{"formula": "Mo3Al5", "sg": "Cmmm", "case": "on the lattice of Ta3Al5", "xc": "r²SCAN", "mean density of states in a window of roughly ±0.2 eV centred on E_F [states/eV per atom]": 0.738}
{"formula": "AuIrS2", "sg": "R-3m", "xc": "HSE", "calculated energy gap [eV]": 2.11}
{"formula": "ordered Mg₀.₅Hg₀.₅Se", "sg": "P3m1", "xc": "r²SCAN", "density ρ [g/cm3]": 5.690, "average nearest-neighbor distance ⟨d_NN⟩ [Å]": 2.615, "lattice constant a [Å]": 4.301, "c [Å]": 13.95, "average distance from the Mg site to its 4 nearest neighbors [Å]": 2.594}
{"formula": "Zn₅Cu₄", "sg": "I4/mmm", "xc": "r²SCAN", "formation energy from the elements [eV atom⁻¹]": -0.08}